Vacancy-mediated rhodium diffusion in niobium mononitride (P6̄m2, No. 187) (Nb-site substitutional–vacancy pair, vacancy also on the Nb site) was studied in r²SCAN, where its rhodium Bader net charge in the minimum-energy state equals 0.35 e, its local magnetic moment on Rh in the most stable configuration equals 0 μ_B, its defect relaxation volume in the ground state equals -3.1 Å³ and its shortest Rh-N distance in the lowest-energy state equals 1.97 Å. Within r²SCAN, interstitial Rh in amorphous La₂Si₂O₇ (charge state +3, ground-state site in each structural model, averaged over models) (remark: a learned potential made the glass) is found to have a Bader effective charge of Rh, positive for electron loss of 1.26 e and a net magnetic moment (spin) of 1 μ_B.